First-principles data

When a (110)-oriented surface of BaPt$_{2}$Sb$_{2}$ (space group C2/m) (9.5 Å film) is calculated with r2SCAN, the density of states within about 0.2 eV of the Fermi level is 0.498 states/eV per atom.
We ran r²SCAN+D3(BJ) on La$_{2}$AgGa$_{2}$ (space group P4/mbm) and found that its density of states within about 0.2 eV of the Fermi level is 0.851 states/eV per atom.
We ran TM on CaGe$_{2}$P$_{2}$ (space group R$\bar{3}$m) and found that its density of states within about 0.2 eV of the Fermi level is 0.085 states/eV per atom.
When a (100)-oriented surface of WMoC$_{2}$ (space group Imm2) (7.2 Å film) is calculated with EV93 (remark: doubtful), the density of states within about 0.2 eV of the Fermi level is 0.393 states/eV per atom.
We ran r²SCAN-L on ZrPd$_{2}$Au (space group I4/mmm) and found that its density of states within about 0.2 eV of the Fermi level is 0.342 states/eV per atom and its mean Fermi velocity is 5.736 10⁵ m/s.
When a (110) surface slab of Hf$_{2}$RhZn (about 9 Å thick, with Ir for the outermost Rh) is calculated with HSEsol, the density of states within about 0.2 eV of the Fermi level is 0.507 states/eV per atom.
When a (110)-oriented surface of TaPtZn$_{2}$ (space group P4mm) (6.0 Å film) is calculated with vdW-DF3-opt1, the density of states within about 0.2 eV of the Fermi level is 0.488 states/eV per atom.
When PtNi$_{3}$Al$_{6}$ (space group P3m1) is calculated with SG4, the density of states within about 0.2 eV of the Fermi level is 0.245 states/eV per atom.